Computed values

Si0.5Ge0.5(100)-(2×1) with one H on each dimer atom, then O added at 6.5 per nm², recoil ejection of O from the surface, kick along the outward normal to the O atom, which has 2 O-Si bonds to the surface and lies 1.21 Å below the highest atom, 1.22 nm² cell at 0 K
functional: r2SCAN
remark: Bader's method divides the host's own bonds unreliably
average QTAIM charge of the Si atoms directly bonded to it before the impulse: 2.83 e

vapor-phase ligand metathesis of ZrH2Cl2 with BH3 giving ZrH3Cl and BH2Cl
functional: ωB97M-V//ωB97X-D3(BJ)
remark: not checked against measurements
enthalpy of reaction at 298 K: 117.3 kJ/mol
Gibbs free energy change for the reaction at 100 °C and 1 bar: 113.8 kJ/mol
Gibbs free energy change for the reaction at 200 °C and 1 bar: 112.7 kJ/mol
Gibbs free energy change for the reaction at 300 °C and 1 bar: 111.6 kJ/mol
Gibbs free energy change for the reaction at 400 °C and 1 bar: 110.5 kJ/mol

a-In-Ga-O (cation ratio In:Ga = 1:1), O atom (bonded to 1 In and 2 Ga at 1.86 to 2.03 Å), defect-free, quenched sample 8
functional: LAK on r2SCAN geometries
remark: such values missed their lab check; a learned potential made the glass
¹⁷O QCC (C_Q): 3.95 MHz

a-Ga-Zn-O (cation ratio Ga:Zn = 1:2), Zn atom (bonded to 4 O; 3.96 Å from the defect) at an O vacancy (charge +2; the missing O was bonded to 1 Ga and 3 Zn; nearest metals Ga at 2.1 Å, Zn at 2.3 Å, Zn at 2.4 Å, Zn at 2.5 Å and Zn at 3.2 Å)
functional: r2SCAN
remark: such values missed their lab check; a learned potential made the glass
C_Q (e²qQ/h) of ⁶⁷Zn: -12.6 MHz
ηQ: 0.13

polar orthorhombic (Pca21) HfO2 with Al on 3.12% of the cation sites and H on 1.56% of the anion sites, stress-free, one quasi-random Hf31AlO63H cell, uniform polarization reversal with oxygen crossing the cation planes, through Pbcm
functional: PBEsol
remark: not checked against measurements
ferroelectric switching barrier: 161.2 meV per formula unit
energy of the switched state relative to the initial state, with the dopant sites unchanged: 16.7 meV per formula unit
Ps along c (ΔP/2): 70.2 μC/cm2

amorphous In-Ga oxide (In:Ga = 3:1), O atom (bonded to 3 In; to 3 In and 1 Ga without the defect; 2.46 Å from the defect) at an O vacancy (charge +2; the missing O was bonded to 4 In; nearest metals In at 2.5 Å, In at 2.6 Å, In at 2.7 Å, In at 2.8 Å and Ga at 2.9 Å)
functional: r2SCAN
remark: such values missed their lab check; a learned potential made the glass
¹⁷O QCC (C_Q): 5.46 MHz
ηQ: 0.78

polar orthorhombic (Pca21) ZrO2 with Se on 1.56% of the anion sites, stress-free, Zr32O63Se cell, lowest unconstrained path found for polarization reversal in 32 formula units
functional: r2SCAN+rVV10
remark: not checked against measurements
ferroelectric switching barrier: 37.3 meV per formula unit

bare Co(0001) surface, reaction SiHMe3 → SiMe3* + H* (dissociative adsorption), 0.84 nm² cell
functional: rev-vdW-DF2//r2SCAN+rVV10
remark: not checked against measurements
reaction energy relative to the separated reactants: -1.26 eV
E_rxn at the most stable site found (product vs. separated reactants): -1.40 eV

AlAs (F-43m) at 6.25% Te occupancy of the As site (1.4×10²¹ Te atoms per cm³), periodic array of neutral dopants, at the undoped r2SCAN lattice, no spin-orbit coupling
functional: HSE06 on r2SCAN geometries
remark: this method missed its lab check
optical effective mass of the undoped host in the rigid-band approximation at the same electron concentration: 0.427 mₑ
unscreened plasma energy of the undoped host in the rigid-band approximation at the same electron concentration: 2.10 eV

(101) surface of α-cristobalite SiO2 with 4.9 Q³ silanols/nm², band of the torsion of OH bonded to Si (one mode per cell) at the reacting site before the step O-MoCl4* + SiH4 → O-MoHCl3* + SiH3Cl (earlier: MoCl5 binds at O-H and loses Cl as HCl), 1.6 nm² cell
functional: r2SCAN+rVV10
remark: such values missed their lab check in r2SCAN+rVV10
harmonic frequency ω: 519 cm⁻¹
harmonic wavenumber ν̃ of the deuterated analogue (D instead of H): 381 cm⁻¹

dissociation of adsorbed SiHCl3 into adsorbed SiCl3 and adsorbed H on Ni-terminated δ-Ni2Si(100), axes ordered b < a < c, at a CO precoverage of 5.7 nm⁻², 1.05 nm² cell
functional: RPBE//rev-vdW-DF2
remark: the layer rearranges into a higher form than its reference, and a lower one may exist; it may split as it lands; the reactant is unbound in this method, so this means little
Ea from the adsorbed reactant: 0.09 eV

decomposition of adsorbed Si3H8 to adsorbed SiH3SiHSiH3 and adsorbed H on silicon-terminated tetragonal WSi2(112) with 14.5 extra silicon atoms preadsorbed per square nanometer, 1.24 nm² cell
functional: rev-vdW-DF2
remark: the surface itself rearranges; the layer rearranges into a lower form than its reference; the search may have missed a lower arrangement of the layer
TS Si···H distance (bond cleavage): 1.68 Å
imaginary frequency of the transition state (magnitude, rigid slab): 131 cm⁻¹
net Bader charge of the adsorbate at the transition state: -0.23 e
ZPE correction to the forward barrier: -0.07 eV

cubic AlSb (space group F-43m), in tension along [100], other stresses relaxed
functional: r2SCAN
lateral strain in the [010] direction at 1% elongation: -0.3 %
lateral strain in the [010] direction at 2.5% elongation: -0.8 %
lateral strain in the [010] direction at 5% elongation: -1.5 %
lateral strain in the [010] direction at 7.5% elongation: -2.1 %
lateral strain in the [010] direction at 10% elongation: -2.7 %
lateral strain in the [010] direction at 12.5% elongation: -3.2 %

reaction HI* → H* + I* on Ru(0001) precovered with 1.9 chd per nm², 1.59 nm² cell, chd: 1,3-cyclohexadiene
functional: rev-vdW-DF2
remark: this method missed its lab check on clean surfaces' barriers; the clean surface's value is doubtful; the saddle is mainly another motion than the bond's breaking; the clean surface's cell may differ in width; the top lies below the separated reactants or products
transition-state energy relative to that on the clean surface, both referenced to the gas phase: 0.04 eV

m-ZrO2, pair made of substitutional silicon on the zirconium site and substitutional silicon on the zirconium site (SiZr–SiZr), charge +1, spin 1/2, about C1 symmetry, nucleus: Si with 6 O at 1.77 to 1.90 Å, part of the defect, 5.01 Å from the atom with the most spin
functional: r2SCAN on HSE06 geometries
Voronoi spin population of the atom: 0.000 electrons

aqueous [Ru(C3H4N2)2(OH)(H2O)3]²⁺, octahedral, doublet, ligand bound by 2 ring N, protonated at ring N ×2; ligand, in any protonation state: imidazole
functional: B3LYP-D4/C-PCM with 12 explicit outer waters
mean Ru–N_ring bond distance: 2.031 Å
mean Ru–OH bond distance: 1.972 Å
d_avg(Ru–OH₂): 2.120 Å
nHB donated to outer-shell waters: 9
number of hydrogen bonds accepted from outer-sphere water molecules: 3

amorphous In-Ga-Zn-O (In:Ga:Zn = 1:4:1), Ga atom (bonded to 4 O; 3.93 Å from the defect) at an O vacancy holding two H (charge 0; as two H on metals; the missing O was bonded to 3 Ga and 1 Zn; nearest metals Ga at 1.7 Å, Ga at 2.0 Å, Ga at 2.4 Å, Zn at 2.7 Å and Ga at 3.5 Å)
functional: r2SCAN
remark: such values missed their lab check; a learned potential made the glass
⁷¹Ga C_Q: -13.9 MHz
ηQ: 0.55

orthorhombic ZrSi2 (space group Cmcm), substitutional tin on the zirconium site (SnZr)
functional: r2SCAN
Sn Bader charge: 0.43 e
μ(Sn): 0 Bohr magnetons
V_rel: 11.8 Å^3
d_min(Sn-Si): 2.73 Å

trigonal V2N (space group P-31m), interstitial manganese (Mn_i) diffusion
functional: r2SCAN
QTAIM (Bader) net atomic charge of Mn at the saddle point: -0.29 e
magnetic moment of Mn at the transition state: 0.53 Bohr magnetons
saddle-point relaxation volume: 11.6 Å^3
d_min(Mn-V) at the TS: 1.94 Å
d_min(Mn-N) at the TS: 2.08 Å

elementary step Hf(NH3)F* → Hf(NH2)F* + H* at the Hf/N-terminated (100) surface of HfN
functional: optB88-vdW//rev-vdW-DF2
remark: this method puts whole depositions too far uphill
energy of reaction with all species adsorbed separately: -1.93 eV

short-circuited capacitor of tetragonal P4mm PbZr0.5Ti0.5O3(001) with Co-terminated CoAl(001) electrodes, 16 cation planes thick, ending in (Zr,Ti)O2 below and PbO above, ordered alloy, CsCl-type CoAl strained to fit the film, abrupt single-domain model, polarized toward the top interface, planes counted from the interface that the polarization points away from
functional: r2SCAN+rVV10
remark: not checked against measurements
average Bader charge of the cations in cation plane 13: 2.46 e
average Bader charge of the cations in cation plane 14: 1.40 e
average Bader charge of the cations in cation plane 15: 2.45 e
average Bader charge of the cations in cation plane 16: 0.83 e

MgO (space group Fm-3m), Cl on O's site, charge +1
functional: HSE06 (partly with r2SCAN force constants) + T-matrix
remark: not checked against measurements; the defect's scattering is probably a little low; a charged defect's resonance can depend on the cell's size
lowest-lying phonon scattering resonance frequency, phase-shift derived, sharp or broad: 7.1 THz

amorphous In-Ga-Zn-O (In:Ga:Zn = 2:1:3), Zn atom (bonded to 4 O; 3.94 Å from the defect) at an O vacancy holding one H (charge -1; as H on metal; the missing O was bonded to 1 In, 1 Ga and 1 Zn; nearest metals Zn at 1.7 Å, Ga at 1.7 Å, In at 2.3 Å, In at 2.8 Å and Zn at 3.2 Å)
functional: r2SCAN
remark: not checked against measurements; a learned potential made the glass; it may ionize in a larger cell; metals trap two of the electrons, and in HSE06 such forms are almost never as stable as charge +1; without the cell's charged background, about 0.2 eV higher per unit of positive charge; with the core hole its sign may differ
initial-state Zn 1s core-level binding energy shift relative to the Zn average in the defect-free film: -0.22 eV
initial-state Zn 1s core-level binding energy shift relative to the same atom in the defect-free structure: -0.10 eV

pristine Ta(110), surface Ta atom (bonded to H and 10 Ta; level with the adsorbate-free surface's top heavy atom; one of 2 alike) beside reacted C2H4 (split into C2H2 (on Ta) and 2 × H (on Ta)), coverage 0.81 per nm²
functional: r2SCAN on r2SCAN+rVV10 geometries
remark: other products may be lower
ground-state q_Bader(Ta): 0.10 e
Bader charge of Ta with the core hole (hole charge included): -0.61 e